DFT-r2SCAN gives PtAgZn4 (C2/m) a principal EFG component Vzz at the Ag site of 4.26 ×10²¹ V/m² and a ηQ(Ag) of 0.43. DFT-r2SCAN predicts that the francium thallium fluoride Fr2Tl3F5 (C2/m) has a principal EFG component Vzz at the Fr site of 3.88 ×10²¹ V/m² and a ηQ(Fr) of 0.16. DFT-r2SCAN predicts that Sr5Ga2Sn (I4/mcm) has a principal EFG component Vzz at the Ga site of -6.17 ×10²¹ V/m², a ηQ(Ga) of 0.06, a size of the Ga NMR quadrupolar coupling CQ of 25.5 MHz, a max. NQR freq. (Ga) of 12.8 MHz, a principal EFG component Vzz at the Sn site of 0.33 ×10²¹ V/m² and a ηQ(Sn) of 0.00. r²SCAN+rVV10 gives BaPoS3 (Pnma) a principal EFG component Vzz at the Ba site of -3.56 ×10²¹ V/m², a ηQ(Ba) of 0.03, a size of the Ba NMR quadrupolar coupling CQ of 20.3 MHz, a max. NQR freq. (Ba) of 10.2 MHz, a principal EFG component Vzz at the Po site of -31.3 ×10²¹ V/m² and a ηQ(Po) of 0.17. DFT-r2SCAN predicts that Cu3PO4 (P-43m) has a principal EFG component Vzz at the Cu site of 7.48 ×10²¹ V/m², a ηQ(Cu) of 0.00, a size of the Cu NMR quadrupolar coupling CQ of 39.8 MHz, a max. NQR freq. (Cu) of 19.9 MHz, a principal EFG component Vzz at the P site of 0.00 ×10²¹ V/m² and a principal EFG component Vzz at the O site of 8.70 ×10²¹ V/m². DFT-r2SCAN gives K5ReO6 (C2/m) a principal EFG component Vzz at the Re site of -3.43 ×10²¹ V/m², a ηQ(Re) of 0.32, a size of the Re NMR quadrupolar coupling CQ of 161 MHz and a max. NQR freq. (Re) of 47.4 MHz. r²SCAN+rVV10 predicts that C13H8F2O (C2/c) has a principal EFG component Vzz at the O site of -17.9 ×10²¹ V/m², a ηQ(O) of 0.21, a size of the O NMR quadrupolar coupling CQ of 11.1 MHz, a max. NQR freq. (O) of 3.30 MHz, a principal EFG component Vzz at the F site of 27.1 ×10²¹ V/m² and a ηQ(F) of 0.21. r²SCAN+rVV10 gives C18H15NO3 (P-1) a principal EFG component Vzz at the N site of -8.80 ×10²¹ V/m², a ηQ(N) of 0.04, a size of the N NMR quadrupolar coupling CQ of 4.35 MHz and a max. NQR freq. (N) of 3.31 MHz. DFT-r2SCAN predicts that the lutetium iron aluminum germanide Lu2FeAl4Ge2 (I4/mmm) has a principal EFG component Vzz at the Al site of 3.92 ×10²¹ V/m², a ηQ(Al) of 0.98, a size of the Al NMR quadrupolar coupling CQ of 13.9 MHz, a max. NQR freq. (Al) of 3.69 MHz, a principal EFG component Vzz at the Ge site of 2.39 ×10²¹ V/m² and a ηQ(Ge) of 0.02. DFT-r2SCAN gives MgTi2Ga2 (P4/mbm) a principal EFG component Vzz at the Mg site of 0.41 ×10²¹ V/m², a ηQ(Mg) of 0.00, a size of the Mg NMR quadrupolar coupling CQ of 2.00 MHz, a max. NQR freq. (Mg) of 0.599 MHz, a principal EFG component Vzz at the Ti site of 4.55 ×10²¹ V/m² and a ηQ(Ti) of 0.12. DFT-r2SCAN predicts that Cr4ZnC2P (P-6m2) has a principal EFG component Vzz at the P site of -4.55 ×10²¹ V/m² and a ηQ(P) of 0.00. r²SCAN+rVV10 gives the barium strontium lanthanum sulfide Ba2SrLaS4 (P2/m) a principal EFG component Vzz at the Sr site of 1.61 ×10²¹ V/m², a ηQ(Sr) of 0.10, a size of the Sr NMR quadrupolar coupling CQ of 11.9 MHz, a max. NQR freq. (Sr) of 1.98 MHz, a principal EFG component Vzz at the La site of 2.68 ×10²¹ V/m² and a ηQ(La) of 0.14.